First-principles data

| formula | functional | remark | result |
|---|---|---|---|
| CoSi2(111) contact to ML WSSe (Se side down) | r²SCAN+rVV10 with HSE06 band edges | this method failed a lab check: a barrier's change between two contacts, against spectra | electron barrier 1.66 eV; hole barrier 0.265 eV |
| MAX-phase Ti2GaN(0001)/rhombohedral KLuS2(0001) contact | r²SCAN+rVV10 with HSE06 band edges | this method failed a lab check: a barrier's change between two metals on one substrate | electron barrier 3.04 eV; hole barrier 0.237 eV |
| I4/mmm Hf3Te2(001) on R-3m LaCuO2(01-12) | r²SCAN+rVV10 with HSE06 band edges | this method failed a lab check: a barrier's change between two metals on one substrate | electron barrier 2.42 eV; hole barrier 1.40 eV |
| interface between WC and InP(001) | r²SCAN with HSE06 band edges | this method failed a lab check: a barrier's change between two contacts on one III–V crystal; this method failed a lab check: a barrier's change between two nitrides or other such compounds on Si or Ge | electron barrier 0.544 eV; hole barrier 0.792 eV |
| cubic CoSi(110)/cubic BeSe(110) contact | r²SCAN+rVV10 with HSE06 band edges | this method failed a lab check: a barrier's change between two metals on one substrate | electron barrier 1.90 eV; hole barrier 1.44 eV |
| P-6m2 WC(10-11) on Cc Ga2Se3(010) | r²SCAN+rVV10 with HSE06 band edges | this method failed a lab check: a barrier's change between two metals on one substrate | electron barrier 0.753 eV; hole barrier 1.30 eV |
| Fe(110) on a LaAlO3(10−14) (rhombohedral perovskite type) substrate | r²SCAN+rVV10 with HSE06 band edges | - | electron barrier 1.33 eV |
| hexagonal Ti2InN(10-10)/cubic BaS(100) contact | r²SCAN+rVV10 with HSE06 band edges | this method failed a lab check: a barrier's change between two metals on one substrate | electron barrier 1.03 eV; hole barrier 2.03 eV |
| Ru(0001) on a Hf-terminated SrHfO3(101) (orthorhombic perovskite type) substrate | r²SCAN+rVV10 with HSE06 band edges | - | electron barrier 2.76 eV |
| orthorhombic ScGe2(010)/orthorhombic Sr2In2O5(100) contact | r²SCAN+rVV10 with HSE06 band edges | this method failed a lab check: a barrier's change between two metals on one substrate | electron barrier -0.126 eV; hole barrier 2.42 eV |
| rutile-type RuO2(101)/cubic InP(110) contact | r²SCAN+rVV10 with HSE06 band edges | this method failed a lab check: a barrier's change between two metals on one substrate | electron barrier 0.493 eV; hole barrier 0.889 eV |
| body-centered cubic Ta(110)/triclinic Mg2V2O7(001) contact | r²SCAN+rVV10 with HSE06 band edges | this method failed a lab check: a barrier's change between two metals on one substrate | electron barrier 0.338 eV; hole barrier 3.88 eV |
| L12 Ni3Si(100)/monoclinic HfO2(10-1) contact | r²SCAN+rVV10 with HSE06 band edges | this method failed a lab check: a barrier's change between two metals on one substrate | electron barrier 2.30 eV; hole barrier 3.36 eV |
| face-centered cubic Al(100)/rhombohedral Ba3Nb2O8(01-12) contact | r²SCAN+rVV10 with HSE06 band edges | this method failed a lab check: a barrier's change between two metals on one substrate | electron barrier 1.59 eV; hole barrier 4.60 eV |
| hexagonal Zr(10-11)/trigonal BaSb2O6(10-11) contact | r²SCAN+rVV10 with HSE06 band edges | this method failed a lab check: a barrier's change between two metals on one substrate | electron barrier 0.345 eV; hole barrier 4.52 eV |
| Fm-3m Ag(100) on F-43m BP(100) | r²SCAN+rVV10 with HSE06 band edges | this method failed a lab check: a barrier's change between two metals on one substrate | electron barrier 1.26 eV; hole barrier 0.690 eV |
| hexagonal AuSn(10-11)/monoclinic HgCdO2(100) contact | r²SCAN+rVV10 with HSE06 band edges | this method failed a lab check: a barrier's change between two metals on one substrate | electron barrier 0.0700 eV; hole barrier 1.78 eV |
| monoclinic Nb2Se(100)/orthorhombic Ag2GeO3(001) contact | r²SCAN+rVV10 with HSE06 band edges | this method failed a lab check: a barrier's change between two metals on one substrate | electron barrier -0.136 eV; hole barrier 1.37 eV |
| interface between LaSi and AlSb(110) | r²SCAN with HSE06 band edges | this method failed a lab check: a barrier's change between two contacts on one III–V crystal; this method failed a lab check: a barrier's change between two nitrides or other such compounds on Si or Ge | electron barrier 0.669 eV; hole barrier 0.902 eV |
| face-centered cubic Al(110)/hexagonal CaIn2P2(10-10) contact | r²SCAN+rVV10 with HSE06 band edges | this method failed a lab check: a barrier's change between two metals on one substrate | electron barrier 1.35 eV; hole barrier -0.204 eV |
| interface between Zn and AlSb(110) | r²SCAN with HSE06 band edges | this method failed a lab check: a barrier's change between two contacts on one III–V crystal; this method failed a lab check: a barrier's change between two nitrides or other such compounds on Si or Ge | electron barrier 0.984 eV; hole barrier 0.587 eV |
| Cd(0001) contact to ML phosphorene | r²SCAN+rVV10 with HSE06 band edges | this method failed a lab check: a barrier's change between two contacts, against spectra | electron barrier 0.312 eV; hole barrier 1.21 eV |
| 1T-PtTe2(0001)/corundum-type Mg4Nb2O9(0001) contact | r²SCAN+rVV10 with HSE06 band edges | this method failed a lab check: a barrier's change between two metals on one substrate | electron barrier 2.97 eV; hole barrier 2.27 eV |
| body-centered cubic K(100)/tetragonal NiSi3P4(100) contact, fit 2 | r²SCAN+rVV10 with HSE06 band edges | this method failed a lab check: a barrier's change between two metals on one substrate | electron barrier 0.625 eV; hole barrier 0.288 eV |